Calculated properties

YHfNi2Al4(010) slab (Amm2, No. 38), 10.1 Å film; DFT-HSE06 (remark: doubtful: it includes the strain energy of another functional's geometry); surface formation energy: 1.91 J m-2
Ta3WMo(010) slab (C2/m, No. 12), 9.1 Å film; DFT-PBEsol; surface formation energy: 2.93 J m-2
LiSeAsS(010) slab (Cm, No. 8), 10.6 Å film; PET-OMat-S+D3(BJ) (machine-learned potential); surface formation energy: 0.39 J m-2
SrAuP(100) slab (I-4m2, No. 119), 4.3 Å film; DFT-PBEsol; surface formation energy: 0.94 J m-2
BaNiAuP(101) slab (P4/nmm, No. 129), 3.7 Å film; PET-MAD-S 1.6 (machine-learned potential); surface formation energy: 0.70 J m-2
Y3CBi (P4/mbm), (100) surface, 10.3 Å film; DFT (LDA) (remark: doubtful: it includes the strain energy of another functional's geometry); surface formation energy: 1.24 J m-2
Hf2ZrNbN4 (P-6m2), (11-20) surface, 6.2 Å film; DFT-HSE06 (remark: doubtful: it includes the strain energy of another functional's geometry); surface formation energy: 2.39 J m-2
RuSbAs (P21/c), (010) surface, 16.1 Å film; MACE-MPA-0 (machine-learned potential); surface formation energy: 1.05 J m-2
Sr2CoReO6(010) slab (P21/c, No. 14), 8.3 Å film; r2SCAN+rVV10 (remark: not the ground state; doubtful: it includes the strain energy of another functional's geometry); surface formation energy: 1.50 J m-2
RbCa2Cl5(100) slab (Immm, No. 71), 8.4 Å film; PET-OMAD-S+D3(BJ) (machine-learned potential); surface formation energy: 0.43 J m-2
HfOsAs(10-10) slab (P-62m, No. 189), 16.9 Å film; DFT-r2SCAN; surface formation energy: 2.05 J m-2
MgYCuP2(11-20) slab (P3m1, No. 156), 8.0 Å film; PET-OMat-S (machine-learned potential); surface formation energy: 0.97 J m-2
Ta4GaAlC2(11-20) slab (P-6m2, No. 187), 6.2 Å film; PET-OMAD-S (machine-learned potential); surface formation energy: 2.87 J m-2
FeCuO3(0001) slab (R-3, No. 148), 18.2 Å film; r2SCAN+rVV10 (remark: not the ground state; doubtful: it includes the strain energy of another functional's geometry); surface formation energy: 0.83 J m-2
NbMo2Pt(110) slab (Ama2, No. 40), 10.2 Å film; MACE-MPA-0 (machine-learned potential); surface formation energy: 2.46 J m-2
Ca2Ge3O8(110) slab (C2/m, No. 12), 15.4 Å film; DFT-PBEsol; surface formation energy: 0.99 J m-2
LaYGeSe(11-20) slab (R3m, No. 160), 6.3 Å film; r2SCAN+SOC (remark: doubtful: it includes the strain energy of another functional's geometry); surface formation energy: 1.27 J m-2
Rb2NbO3F(100) slab (I4mm, No. 107), 6.0 Å film; DFT-HSE06; surface formation energy: 0.63 J m-2
InAsF6(11-20) slab (R-3, No. 148), 3.8 Å film; MACE-MPA-0 (machine-learned potential) (remark: doubtful); surface formation energy: 0.14 J m-2
Hf6VAs2(10-10) slab (P-62m, No. 189), 12.7 Å film; DFT-HSE06 (remark: doubtful: it includes the strain energy of another functional's geometry); surface formation energy: 1.44 J m-2
MgB(11-20) slab (R-3m, No. 166), 4.7 Å film; DFT-PBEsol; surface formation energy: 1.71 J m-2
La3IrNi2Zn3 (P-62m), (10-10) surface, 6.2 Å film; DFT-HSE06 (remark: doubtful: it includes the strain energy of another functional's geometry); surface formation energy: 1.08 J m-2
NaO (Cmce), (110) surface, 6.4 Å film; r2SCAN+D3(BJ)-ATM; surface formation energy: 0.76 J m-2
CoFe(110) slab (Pm-3m, No. 221), 4.0 Å film; PBEsol+SOC; surface formation energy: 2.58 J m-2
Sn2MnTe4 (C2/m), (100) surface, 6.8 Å film; DFT-r2SCAN (remark: doubtful: it includes the strain energy of another functional's geometry); surface formation energy: 0.26 J m-2
HfPdAu2(001) slab (Pmmn, No. 59), 15.0 Å film; DFT-PBEsol; surface formation energy: 1.57 J m-2
Ni5Ga6(001) slab (Immm, No. 71), 17.8 Å film; DFT-r2SCAN; surface formation energy: 1.28 J m-2
MgCdS2(010) slab (Pmc21, No. 26), 7.0 Å film; DFT (LDA) (remark: doubtful: it includes the strain energy of another functional's geometry); surface formation energy: 0.50 J m-2
Sc2Ru3In(100) slab (Cmmm, No. 65), 6.6 Å film; MS-B86bl (remark: doubtful: it includes the strain energy of another functional's geometry); surface formation energy: 1.97 J m-2
SrCa5Se6(010) slab (C2/m, No. 12), 6.3 Å film; r2SCAN+D3(BJ); surface formation energy: 1.12 J m-2
Ti6C5(110) slab (C2/m, No. 12), 13.1 Å film; DFT-PBEsol; surface formation energy: 3.00 J m-2
Ag2Cu5 (I4/mmm), (100) surface, 5.5 Å film; DFT-r2SCAN; surface formation energy: 1.44 J m-2